First-principles data

## Ta₂NbCr₅N₄ [P4mm], neutral N vacancy defect (v_N) (next to 5 Cr and 1 Ta), 48-atom simulation cell, with respect to the elemental phases
DFT-r2SCAN results
remark: doubtful: it includes the strain energy of another functional's geometry
E_f: 2.50 eV

## In7GaAsSb7 [P1], neutral In vacancy (site 5 of 7), 48-atom cell, from the pure elements
SevenNet-0 (machine-learned potential) results
E_f: 1.93 eV

## Ti₂CoCuAl₄ [R3̄m], neutral Cu on the Ti site (Cu_Ti), 32-atom simulation cell, with respect to the elemental phases
MACE-MPA-0 (machine-learned potential) results
E_f: -1.75 eV

## RbBeCl₃ [C2/m], neutral H interstitial (Hᵢ), 30-atom simulation cell, with respect to the elemental phases
DFT-PBEsol results
E_f: 2.41 eV